PBEsol on r2SCAN+rVV10 geometries gives a substrate-free ultrathin film of anatase-type TiO2 (parent space group I41/amd, (101) orientation, 6 cation layers) (2×1 surface cell, unpassivated surfaces, 2 Ga_Ti and 1 V_O per 39 Å² supercell, dopants in the first (outermost) cation layer) (remark: the same calculation in r2SCAN+rVV10 missed its lab check) a segregation energy of Ga from the film's middle, negative if favorable of -0.280 eV per Ga.
r2SCAN on r2SCAN+rVV10 geometries predicts that a free-standing (001) slab of monoclinic (P21/c) ZrO2 with 6 cation layers (bare 2×1 supercell of 54 Å² with 2 Ga substituting for Zr and 1 O vacancy, dopants in cation layer 2 from the surface) (remark: the same calculation in r2SCAN+rVV10 missed its lab check; the doped film is only metastable; the doped film is only metastable with the dopants in the middle) has a segregation energy of Ga from the film's middle, negative if favorable of -0.305 eV per Ga.